orthorhombic AgInSeS (space group No. 24)
functional: r²SCAN
mean electron mass: 0.10 electron masses

NiAs-type RhBi (space group P63/mmc)
functional: GGA-PBE
lowest optical phonon at the zone centre (negative if imaginary): 95.66 cm⁻¹

FeNi3CuAl3 (space group P4mm)
functional: WC
energy of formation: -0.4 eV per atom

orthorhombic ordered Cd$_{0.1}$Zn$_{0.9}$ (space group No. 38), +0.75% equibiaxial strain in (001)
functional: r²SCAN
volume: 15 Å³ per atom

hexagonal ordered In$_{0.5}$Ga$_{0.5}$Te (space group No. 187)
functional: MACE-MPA-0+D3(BJ) (machine-learned potential)
energy of formation: -0.3 eV per atom

WMoS$_{3}$Se, 2D sheet
functional: GGA-PBEsol
remark: doubtful
ionization potential: 5.9 eV

tetragonal bismuth scandate (BiScO$_{3}$) (space group No. 99), pressurized to 4 GPa
functional: GGA-PBEsol
remark: without LO-TO splitting
top optical phonon: 642 cm⁻¹

monoclinic ordered PbSe$_{0.5}$Te$_{0.5}$ (space group No. 12), atomic ordering with C2/m symmetry
functional: PET-OMat-S (machine-learned potential)
volume: 33 Å³ per atom